First-principles data

When Pd4Ag4Au [I4/mmm] is calculated with DFT (r2SCAN), the V/N is 16.2 Å³/atom.
When Ba2NiO6U [No. 225] is calculated with DFT (r2SCAN), the mass per unit volume is 7.66 g/cm³, the energy above the convex hull of competing phases is -13 meV/atom and the atomization energy per atom is 6.07 eV atom⁻¹.
We ran an optimally tuned hybrid (PBE-based, with a spin-orbit correction) on Cu2GeS2Se2Zn [No. 31] and found that its calculated Eg,dir − Eg,fund (OT hybrid functional) is 0.00 eV.
We ran r²SCAN+rVV10 on RbScTe3Zn [No. 63] and found that its E_f is -1.17 eV atom⁻¹.